formula; symmetry; system; theory; remark; E_surf [J m⁻²]
SrRh2As2; I4/mmm; (101) surface plane, t_film = 19.1 Å; LDA; doubtful: it includes the strain energy of another functional's geometry; 1.10